DFT results

With rev-vdW-DF2, we obtain for the CH3CH2OH* → CH3CHOH* + H* step on the (111) facet of Ir precovered with 1.9 hfac per nm² (1.61 nm² cell, hfac: hexafluoroacetylacetonate) (remark: this method missed its lab check on clean surfaces' barriers; the barrier may be too high, as the path starts above the reactants' lowest state) a forward activation barrier from the adsorbed reactant of 1.03 eV and an activation energy of the reverse reaction from the separately adsorbed products of 0.95 eV.

Calculations on the carbon-depositing step CHCHCCHCHC* → CHCHCCHCH* + C* on the (100) face of rhodium with r2SCAN+rVV10//rev-vdW-DF2 (remark: the same calculation in rev-vdW-DF2 missed its lab check) yield a forward activation barrier from the adsorbed reactant of 0.66 eV.

With rev-vdW-DF2, we obtain for the reaction AlH2Cl* → AlH2* + Cl* on Al/Ru-terminated RuAl(110) (remark: this method missed its lab check) a forward activation barrier from the adsorbed reactant of 1.02 eV and a TS energy vs. gas-phase reactant of -2.81 eV.

Calculations on the reaction HI* → H* + I* on Ru(0001) precovered with 2.5 acac per nm² (1.59 nm² cell, acac: acetylacetonate) with RPBE//rev-vdW-DF2 (remark: an adsorbed state may be short-lived; only a state on top of the layer, and a chemisorbed one may have been missed; the layer rearranges into a higher form than its reference, and a lower one may exist; a lower path, on which other bonds change too, may exist; the saddle is mainly another motion than the bond's breaking) yield a forward activation barrier from the adsorbed reactant of 0.81 eV.

Calculations on the reaction Mo(CH2CHCH2)Cp(CO)2* → Mo(CH2CHCH2)(CO)2* + (Cp)* on Mo(321) precovered with 10.8 O per nm² (1.67 nm² cell) with rev-vdW-DF2 (remark: this method missed its lab check on clean surfaces' barriers; an adsorbed state may be short-lived; it may split as it lands; the barrier may be far too high, as the path may not begin at the reactant's lowest pose; the layer rearranges into a higher form than its reference, and a lower one may exist; the path may rise further; only an estimate, as no saddle converged) yield a forward activation barrier from the adsorbed reactant of 1.06 eV.

With rev-vdW-DF2, we obtain for the CH3CH2CH3* → CH3CH2CH2* + H* step on the (101) face of Al/Cu-terminated θ-CuAl2 (remark: this method missed its lab check) a forward activation barrier from the adsorbed reactant of 1.59 eV and a TS energy vs. gas-phase reactant of 1.31 eV.

With r2SCAN+rVV10//rev-vdW-DF2, we obtain for the reaction Al(CH3CH(CH2)CH3)2I* → Al(CH3CH(CH2)CH3)2* + I* on Al/Cu-terminated η2-CuAl(001) (axes b < c < a) (remark: the same calculation in rev-vdW-DF2 missed its lab check) a forward activation barrier from the adsorbed reactant of 0.36 eV and a TS energy vs. gas-phase reactant of -1.79 eV.